Relaxed structures from a DFT study of interstitial Na at the threading mixed (a+c) dislocation in AlN (P63mc)

They can include metastable forms and reference structures, such as a clean host or a free molecule. Learned potentials proposed many of the starting structures, and made any amorphous part.

The defect in the dipole's cell (Al336N336Na, charge -1), relaxed in r2SCAN:
673
Lattice="18.421 -18.8895 1.8583 18.7425 18.8895 -2.6399 0 0 9.9566" pbc="T T T"
N 22.891 11.657 -1.535
N 16.689 11.775 -1.499
Al 27.477 7.244 -1.375
N 19.824 11.712 -1.426
Al 25.927 9.855 -1.251
N 21.594 14.382 -1.257
Al 13.474 9.96 -1.228
N 18.544 14.459 -1.214
Al 24.432 7.204 -1.067
Al 26.073 4.567 -1.023
Al 15.101 7.218 -1.038
Al 16.638 9.949 -0.985
Al 22.867 9.874 -0.992
Al 24.454 12.522 -1.005
N 15.472 14.603 -0.999
Al 18.253 7.227 -0.904
Al 21.362 7.208 -0.913
Al 19.774 9.911 -0.9
Al 15.167 12.758 -0.94
N 20.446 17.122 -0.941
N 17.392 17.249 -0.88
Al 27.914 2.006 -0.791
Al 16.83 4.526 -0.817
Al 19.956 4.525 -0.78
Al 23.038 4.518 -0.841
Al 18.291 12.641 -0.808
Al 21.399 12.578 -0.813
Al 24.847 1.843 -0.677
Al 34.544 1.088 -0.596
Al 31.358 1.271 -0.647
Al 18.674 1.829 -0.591
Al 21.763 1.823 -0.613
Al 32.86 -1.266 -0.517
Al 29.546 -0.537 -0.452
Al 20.118 15.304 -0.549
Al 17.083 15.405 -0.515
Al 26.628 -0.823 -0.416
N 31.933 4.743 -0.213
Al 18.987 18.055 -0.223
Al 9.445 0.453 -0.068
Al 28.398 -3.524 -0.023
Al 33.425 3.733 -0.034
N 7.094 4.407 -0.019
Al 6.563 0.779 0.066
Al 3.514 0.878 0.085
Al 13.168 -3.677 0.243
N 8.82 7.079 0.273
Al 30.238 -6.195 0.384
Al 5.432 3.537 0.395
N 28.982 4.663 0.387
N 10.376 9.887 0.39
N 10.368 4.255 0.46
N 27.438 7.251 0.508
N 8.719 -4.669 0.648
Al 8.619 3.425 0.596
N 11.953 7.095 0.612
N 25.892 9.88 0.635
Al 11.755 -6.37 0.726
Al 30.579 3.921 0.748
Al 7.182 6.196 0.686
N 13.499 9.926 0.687
N 7.166 -7.279 0.808
N 24.415 7.207 0.821
N 13.674 4.406 0.941
N 26.062 4.552 0.858
Al 29.018 6.411 0.946
N 15.119 7.191 0.877
N 16.66 9.92 0.924
N 22.848 9.889 0.9
N 24.409 12.562 0.884
Al 10.242 -9.017 1.001
Al 10.268 -3.874 1.014
Al 10.354 6.11 1.012
N 18.268 7.209 1
N 21.365 7.204 0.984
N 19.774 9.916 1.002
N 15.15 12.646 0.975
N 27.948 1.955 1.099
N 16.852 4.498 1.091
N 19.975 4.507 1.121
N 23.049 4.505 1.053
Al 11.924 8.957 1.131
Al 27.464 9.007 1.07
N 21.372 12.606 1.085
N 18.284 12.652 1.101
Al 8.735 -6.416 1.22
N 5.835 -4.578 1.183
N 31.416 1.438 1.245
N 24.874 1.817 1.222
N 32.859 -1.26 1.284
N 34.572 1.177 1.309
N 12.5 1.609 1.321
N 15.602 1.765 1.302
N 18.697 1.806 1.311
N 21.787 1.803 1.288
Al 25.982 6.34 1.333
Al 13.518 11.759 1.263
Al 32.64 -3.103 1.395
N 29.594 -0.549 1.395
Al 27.642 3.749 1.42
Al 13.552 6.257 1.385
Al 15.069 9.028 1.415
Al 24.401 8.983 1.386
N 20.055 15.348 1.354
N 16.991 15.442 1.398
N 7.807 -1.972 1.51
N 20.508 -0.902 1.517
N 23.591 -0.901 1.493
N 26.669 -0.849 1.477
Al 12.158 3.439 1.525
Al 22.926 6.306 1.55
N 4.756 -1.832 1.624
N 11.318 -1.333 1.635
N 14.344 -0.991 1.633
N 17.427 -0.911 1.56
Al 24.622 3.629 1.648
Al 16.71 6.322 1.574
Al 19.835 6.317 1.625
Al 18.214 9.019 1.563
Al 21.322 8.997 1.555
Al 16.7 11.72 1.57
Al 22.901 11.655 1.553
N 22.33 -14.382 1.721
Al 7.388 -3.75 1.745
N 19.217 -3.604 1.743
N 22.302 -3.613 1.706
N 25.416 -3.594 1.747
Al 15.319 3.588 1.7
Al 21.55 3.615 1.746
Al 19.814 11.705 1.652
Al 15.366 14.449 1.687
N 18.921 18.098 1.671
N 19.221 -14.316 1.753
Al 34.485 -0.602 1.803
N 9.418 0.485 1.794
Al 18.448 3.621 1.762
N 33.398 3.821 1.835
Al 21.557 14.365 1.825
N 16.162 -14.249 1.929
N 20.927 -11.679 1.879
N 24.067 -11.744 1.918
N 22.527 -9.021 1.918
N 20.912 -6.311 1.86
N 24.026 -6.326 1.873
N 16.157 -3.625 1.864
N 28.608 -3.497 1.881
Al 31.338 -0.392 1.888
Al 23.371 0.919 1.924
Al 26.486 0.992 1.863
Al 29.572 1.442 1.945
Al 18.48 14.422 1.871
Al 18.873 -17.936 1.988
N 17.833 -11.629 1.997
N 19.416 -8.983 1.962
N 25.664 -9.046 2.015
N 17.825 -6.296 1.963
N 27.164 -6.287 2
Al 4.413 -3.641 2.002
N 6.573 0.821 1.955
Al 14.124 0.84 2.003
N 3.535 0.91 1.984
Al 17.191 0.906 1.98
Al 20.276 0.914 1.962
N 16.336 -8.961 2.149
N 13.143 -3.754 2.109
Al 33.06 2.051 2.085
Al 20.401 17.091 2.143
Al 20.74 -15.281 2.237
N 14.766 -6.332 2.197
Al 19.002 -1.793 2.198
Al 22.083 -1.795 2.161
Al 25.18 -1.764 2.16
Al 28.302 -1.649 2.162
Al 11.176 0.522 2.177
Al 17.365 17.172 2.212
Al 17.68 -15.218 2.336
N 14.776 -11.575 2.282
N 30.366 -6.121 2.334
Al 15.936 -1.816 2.28
Al 9.49 -1.488 2.343
Al 6.361 -1.016 2.294
N 5.454 3.574 2.302
Al 22.464 -12.616 2.427
Al 20.78 -4.502 2.36
Al 23.882 -4.505 2.358
Al 27.049 -4.445 2.449
Al 12.895 -1.965 2.4
Al 3.28 -0.913 2.363
Al 19.37 -12.565 2.472
Al 20.965 -9.899 2.511
Al 24.079 -9.941 2.533
N 13.259 -8.961 2.475
Al 19.382 -7.193 2.522
Al 22.473 -7.215 2.471
Al 25.603 -7.216 2.543
Al 17.719 -4.496 2.451
N 8.639 3.436 2.491
N 30.425 3.677 2.522
Al 17.888 -9.867 2.635
N 11.705 -6.338 2.604
N 7.203 6.211 2.594
Al 16.313 -12.515 2.678
N 11.723 -11.586 2.71
Al 27.219 -9.969 2.704
Al 16.331 -7.19 2.705
Al 28.755 -7.143 2.75
Al 14.706 -4.545 2.661
Al 8.199 1.593 2.655
Al 5.125 1.745 2.671
Al 2.059 1.824 2.693
N 10.142 -3.656 2.784
N 28.966 6.333 2.828
Al 14.835 -9.833 2.909
N 10.195 -8.992 2.882
Al 31.952 4.614 2.875
N 10.401 6.105 2.933
Al 13.285 -7.201 3.03
Al 30.433 -4.316 2.981
Al 7.093 4.366 3.044
N 11.944 8.927 3.047
N 27.421 8.968 2.953
Al 13.308 -12.439 3.099
N 8.682 -6.361 3.099
Al 11.697 -4.552 3.116
N 32.215 -3.342 3.2
N 25.932 6.299 3.219
N 13.501 11.727 3.157
Al 11.779 -9.846 3.297
N 27.547 3.651 3.293
N 13.579 6.235 3.295
Al 8.786 7.06 3.331
N 15.088 9.011 3.328
N 24.368 8.961 3.275
N 12.136 3.445 3.416
N 22.89 6.279 3.445
Al 10.337 9.852 3.443
N 22.889 11.659 3.443
Al 10.253 -7.247 3.471
N 24.56 3.585 3.541
Al 10.399 4.277 3.539
Al 29.136 4.574 3.535
N 16.71 6.3 3.479
N 19.817 6.294 3.525
N 18.222 9.007 3.465
N 21.309 8.986 3.451
N 16.736 11.722 3.457
N 7.287 -3.662 3.611
N 34.347 -0.652 3.645
N 15.298 3.563 3.606
N 21.506 3.58 3.646
Al 27.493 7.217 3.603
N 19.826 11.712 3.554
N 15.296 14.443 3.624
N 31.354 -0.462 3.727
N 18.417 3.592 3.666
Al 11.932 7.102 3.672
Al 25.933 9.847 3.728
N 21.568 14.388 3.718
Al 8.835 -4.627 3.767
N 23.318 0.877 3.825
N 26.417 0.933 3.769
N 29.489 1.256 3.801
Al 13.472 9.909 3.771
N 18.486 14.445 3.764
N 18.891 -17.895 3.892
Al 7.212 -7.261 3.907
N 4.342 -3.59 3.893
N 14.098 0.802 3.898
N 17.157 0.87 3.879
N 20.233 0.878 3.862
Al 15.106 7.204 3.947
Al 24.438 7.201 3.913
N 33.04 2.08 3.954
Al 13.649 4.452 4.003
Al 26.086 4.562 3.958
Al 16.654 9.923 4.016
Al 22.869 9.874 3.986
Al 24.455 12.52 3.974
Al 15.126 12.585 3.992
N 20.41 17.121 4.043
N 20.756 -15.248 4.139
N 18.961 -1.828 4.095
N 22.044 -1.83 4.061
N 25.145 -1.807 4.061
N 28.266 -1.712 4.066
Al 32.745 -1.525 4.073
N 11.155 0.551 4.051
Al 23.042 4.518 4.137
Al 18.258 7.219 4.077
Al 21.365 7.207 4.066
Al 19.776 9.908 4.079
N 17.336 17.229 4.078
N 17.687 -15.166 4.23
N 15.895 -1.857 4.176
N 9.431 -1.379 4.243
N 6.302 -0.958 4.196
Al 27.885 1.996 4.237
Al 16.832 4.521 4.162
Al 19.959 4.523 4.199
Al 18.284 12.622 4.191
Al 21.397 12.579 4.168
N 22.472 -12.593 4.328
Al 5.839 -4.599 4.283
N 17.673 -4.527 4.343
N 20.745 -4.527 4.257
N 23.851 -4.532 4.259
N 27.004 -4.49 4.347
N 12.875 -2.022 4.278
N 3.221 -0.862 4.262
Al 31.367 1.333 4.335
Al 24.842 1.842 4.299
N 19.366 -12.538 4.367
N 20.954 -9.89 4.409
N 24.08 -9.939 4.438
N 19.352 -7.203 4.417
N 22.456 -7.225 4.373
Al 34.514 1.061 4.43
Al 12.5 1.68 4.392
Al 15.585 1.799 4.377
Al 18.674 1.827 4.387
Al 21.763 1.822 4.365
Al 20.081 15.301 4.445
N 17.862 -9.858 4.526
N 25.595 -7.236 4.454
N 14.642 -4.583 4.544
Al 29.634 -0.541 4.479
N 8.148 1.659 4.545
Al 16.986 15.391 4.464
Al 17.427 -16.96 4.637
N 16.293 -12.485 4.563
N 27.228 -9.992 4.615
N 16.283 -7.207 4.592
Al 7.748 -2.045 4.611
Al 17.41 -0.886 4.638
Al 20.487 -0.882 4.594
Al 23.569 -0.879 4.57
Al 26.652 -0.818 4.553
N 5.083 1.794 4.569
N 2.008 1.865 4.59
N 28.744 -7.206 4.654
Al 4.715 -1.864 4.705
Al 11.287 -1.213 4.732
Al 14.33 -0.947 4.71
N 31.845 4.68 4.735
Al 22.348 -14.412 4.797
Al 19.26 -14.342 4.842
N 14.787 -9.849 4.795
Al 19.202 -3.588 4.823
Al 22.278 -3.597 4.779
Al 25.38 -3.581 4.8
Al 18.926 18.038 4.766
N 13.225 -7.232 4.913
Al 20.901 -6.301 4.939
Al 24.003 -6.317 4.946
N 30.241 -4.389 4.856
Al 28.508 -3.497 4.932
Al 9.444 0.453 4.911
Al 33.4 3.746 4.937
Al 16.215 -14.278 5.027
N 13.243 -12.487 4.971
Al 24.059 -11.758 4.988
Al 20.939 -11.69 4.959
Al 19.423 -8.982 5.045
Al 22.519 -9.021 4.993
Al 17.827 -6.287 5.048
N 11.611 -4.633 4.984
Al 16.155 -3.6 4.951
Al 6.56 0.779 5.045
N 7.088 4.4 4.958
Al 17.862 -11.642 5.084
Al 25.64 -9.053 5.08
Al 27.129 -6.289 5.072
Al 3.509 0.877 5.066
N 11.729 -9.879 5.179
Al 16.355 -8.967 5.24
Al 13.167 -3.679 5.222
N 8.809 7.059 5.247
Al 14.783 -6.315 5.293
Al 30.289 -6.288 5.348
Al 14.814 -11.616 5.387
N 10.196 -7.283 5.35
Al 5.427 3.534 5.374
N 10.363 4.245 5.435
N 29.054 4.553 5.4
N 10.341 9.827 5.357
N 27.453 7.218 5.479
Al 13.296 -8.982 5.571
N 8.716 -4.672 5.627
Al 8.615 3.419 5.573
N 11.942 7.07 5.589
N 25.9 9.868 5.611
Al 11.754 -6.373 5.705
Al 32.078 -3.565 5.73
Al 7.174 6.185 5.664
N 13.458 9.86 5.682
Al 11.781 -11.627 5.819
N 7.167 -7.283 5.787
N 26.086 4.526 5.841
N 24.426 7.196 5.8
N 15.078 12.399 5.803
N 32.716 -1.674 5.931
Al 30.624 3.684 5.893
N 13.674 4.4 5.92
Al 29.033 6.341 5.907
N 15.119 7.179 5.859
N 16.675 9.889 5.918
N 22.853 9.884 5.878
N 24.412 12.556 5.861
Al 10.247 -9.025 5.983
Al 10.267 -3.878 5.993
N 23.055 4.502 6.031
Al 10.345 6.095 5.99
N 18.274 7.201 5.981
N 21.369 7.201 5.962
Al 27.471 8.982 6.042
N 19.778 9.913 5.98
N 31.239 1.823 6.109
N 27.956 1.872 6.128
N 16.853 4.495 6.07
N 19.978 4.505 6.1
Al 11.896 8.92 6.118
N 18.263 12.647 6.094
N 21.373 12.601 6.065
Al 8.736 -6.42 6.199
N 5.826 -4.578 6.162
N 24.867 1.81 6.2
Al 13.463 11.717 6.228
N 34.448 1.082 6.321
N 12.498 1.607 6.3
N 15.601 1.764 6.28
N 18.695 1.805 6.289
N 21.784 1.802 6.266
Al 25.996 6.321 6.31
N 20.088 15.343 6.337
N 17.123 15.553 6.303
N 29.661 -0.697 6.372
Al 27.668 3.688 6.406
Al 13.55 6.251 6.363
Al 15.062 9.024 6.387
Al 24.407 8.975 6.363
N 17.36 -16.945 6.533
N 7.801 -1.972 6.489
N 17.423 -0.912 6.538
N 20.502 -0.901 6.494
N 23.577 -0.901 6.47
N 26.642 -0.859 6.453
Al 12.156 3.435 6.504
Al 22.931 6.303 6.527
Al 18.219 9.014 6.545
Al 21.324 8.997 6.532
Al 22.902 11.65 6.53
Al 16.632 11.731 6.529
N 4.742 -1.831 6.604
N 11.316 -1.333 6.614
N 14.342 -0.992 6.611
Al 24.628 3.623 6.625
Al 16.711 6.32 6.552
Al 19.839 6.314 6.604
Al 19.802 11.708 6.628
Na 15.177 14.523 6.551
N 22.324 -14.386 6.699
N 19.216 -14.317 6.735
Al 7.384 -3.752 6.723
N 19.208 -3.605 6.72
N 22.279 -3.614 6.68
N 25.346 -3.604 6.703
Al 34.251 -0.783 6.653
Al 15.319 3.586 6.678
Al 18.449 3.621 6.74
Al 21.552 3.614 6.725
N 18.933 18.123 6.659
N 20.905 -6.313 6.839
N 16.153 -3.626 6.842
N 28.36 -3.529 6.8
N 9.415 0.484 6.773
N 33.38 3.835 6.819
Al 21.571 14.36 6.804
Al 18.466 14.455 6.828
N 16.155 -14.243 6.91
N 24.061 -11.751 6.896
N 20.923 -11.681 6.858
N 19.411 -8.984 6.941
N 22.521 -9.026 6.896
N 17.821 -6.299 6.941
N 24.009 -6.333 6.853
N 6.567 0.82 6.934
Al 20.273 0.914 6.94
Al 23.363 0.918 6.904
Al 26.462 0.972 6.854
Al 29.615 1.173 6.855
Al 18.862 -17.949 6.975
N 17.828 -11.63 6.975
N 25.65 -9.063 6.989
N 27.13 -6.312 6.988
Al 4.399 -3.641 6.98
Al 31.229 -1.422 7.035
Al 14.123 0.838 6.982
N 3.52 0.908 6.963
Al 17.19 0.906 6.958
Al 32.95 2.057 7.031
N 16.328 -8.968 7.128
N 13.141 -3.756 7.087
Al 22.07 -1.797 7.138
Al 25.148 -1.776 7.13
Al 28.22 -1.687 7.124
Al 20.406 17.091 7.11
Al 20.734 -15.284 7.217
N 14.762 -6.335 7.176
N 30.255 -6.327 7.227
Al 18.997 -1.793 7.175
Al 11.173 0.521 7.156
Al 17.379 17.175 7.151
Al 17.669 -15.221 7.319
N 14.758 -11.595 7.268
Al 20.765 -4.504 7.338
Al 23.836 -4.511 7.335
Al 15.934 -1.817 7.258
Al 9.487 -1.489 7.32
Al 6.354 -1.017 7.273
Al 3.26 -0.915 7.342
N 5.449 3.572 7.28
Al 22.459 -12.621 7.406
Al 17.714 -4.498 7.429
Al 26.89 -4.474 7.428
N 31.287 -3.326 7.425
Al 12.893 -1.967 7.378
Al 19.365 -12.566 7.451
Al 24.068 -9.951 7.512
Al 20.959 -9.902 7.49
N 13.252 -8.969 7.453
Al 19.377 -7.195 7.501
Al 22.461 -7.222 7.45
Al 25.575 -7.24 7.522
Al 29.846 -4.512 7.47
N 8.634 3.435 7.467
Al 17.884 -9.868 7.614
N 11.704 -6.341 7.583
Al 14.704 -4.547 7.64
Al 8.195 1.593 7.634
Al 5.116 1.744 7.649
N 7.2 6.208 7.573
Al 16.309 -12.515 7.66
N 11.715 -11.601 7.692
Al 27.196 -10 7.682
Al 16.327 -7.194 7.683
Al 28.701 -7.238 7.743
Al 2.035 1.816 7.668
N 30.44 3.825 7.688
N 10.143 -3.658 7.761
N 28.939 6.392 7.786
Al 14.825 -9.845 7.886
N 10.196 -9.001 7.862
Al 31.975 4.699 7.882
N 10.4 6.105 7.914
N 27.412 8.984 7.927
Al 13.282 -7.206 8.008
Al 7.091 4.365 8.023
N 11.939 8.935 8.037
Al 13.28 -12.496 8.061
N 8.683 -6.365 8.077
Al 11.697 -4.554 8.094
N 25.929 6.302 8.199
N 13.481 11.824 8.171
Al 11.776 -9.861 8.279
N 27.535 3.655 8.269
N 13.577 6.238 8.274
Al 8.785 7.058 8.314
N 15.077 9.03 8.301
N 24.366 8.962 8.253
Al 10.253 -7.255 8.449
N 12.136 3.446 8.395
N 22.887 6.278 8.423
N 18.214 9.021 8.449
N 21.306 8.987 8.43
Al 10.333 9.853 8.436
N 24.555 3.582 8.518
Al 10.404 4.281 8.522
Al 29.068 4.665 8.49
N 16.705 6.307 8.458
N 19.813 6.298 8.504
N 7.292 -3.665 8.587
N 34.316 -0.659 8.575
N 15.298 3.564 8.585
N 18.416 3.594 8.644
N 21.503 3.581 8.624
Al 8.837 -4.631 8.744
N 29.53 1.205 8.748
Al 11.935 7.11 8.653
N 31.322 -0.67 8.758
N 20.232 0.879 8.841
N 23.32 0.878 8.805
N 26.427 0.928 8.755
N 18.856 -17.913 8.87
Al 7.215 -7.27 8.883
N 4.354 -3.594 8.87
N 14.098 0.803 8.876
N 17.157 0.871 8.857
N 33.001 2.046 8.926
N 22.037 -1.829 9.04
N 25.128 -1.811 9.036
N 28.235 -1.74 9.035
N 11.156 0.552 9.029
Al 13.65 4.455 8.981
N 20.746 -15.255 9.116
N 18.958 -1.827 9.074
N 17.665 -15.194 9.206
N 20.736 -4.528 9.237
N 23.823 -4.534 9.241
N 15.895 -1.855 9.154
N 9.433 -1.379 9.22
N 6.306 -0.959 9.173
N 3.228 -0.861 9.238
N 22.468 -12.597 9.307
N 19.362 -12.547 9.345
Al 5.846 -4.603 9.259
N 17.672 -4.525 9.322
N 26.904 -4.498 9.342
Al 31.176 -3.33 9.257
N 12.876 -2.021 9.255
N 20.952 -9.894 9.388
N 24.076 -9.944 9.418
N 19.351 -7.203 9.396
N 22.45 -7.23 9.352
N 25.579 -7.249 9.432
N 29.855 -4.544 9.414
Al 12.5 1.68 9.37
Al 15.586 1.801 9.355
N 16.297 -12.486 9.544
N 17.863 -9.858 9.505
N 14.643 -4.58 9.522
N 8.15 1.661 9.524
N 5.087 1.796 9.547
Al 17.361 -17.006 9.593
N 27.223 -10 9.599
N 16.285 -7.201 9.57
Al 7.75 -2.047 9.588
Al 17.409 -0.884 9.617
Al 20.484 -0.881 9.573
Al 23.561 -0.877 9.551
N 2.016 1.871 9.565
N 28.725 -7.231 9.663
Al 4.719 -1.866 9.68
Al 11.288 -1.212 9.71
Al 14.33 -0.946 9.688
Al 19.245 -14.357 9.815
Al 22.341 -14.416 9.775
N 14.794 -9.832 9.769
Al 19.198 -3.586 9.802
Al 22.264 -3.596 9.763
Al 25.333 -3.577 9.803
N 13.254 -12.44 9.939
Al 20.936 -11.696 9.937
N 13.227 -7.226 9.891
Al 20.899 -6.301 9.918
Al 23.995 -6.32 9.925
Al 16.154 -3.598 9.929
Al 16.21 -14.284 10
Al 24.056 -11.761 9.967
Al 19.424 -8.982 10.023
Al 22.517 -9.024 9.972
Al 17.828 -6.284 10.026
Al 27.108 -6.297 10.049
N 11.612 -4.63 9.962
Al 17.865 -11.643 10.063
Al 25.636 -9.058 10.062
N 11.729 -9.862 10.159
Al 16.361 -8.96 10.217
N 10.195 -7.276 10.328
Al 14.785 -6.312 10.27
Al 14.825 -11.594 10.354
Al 13.299 -8.974 10.548
Al 11.774 -11.61 10.784
N 17.37 -16.937 11.485
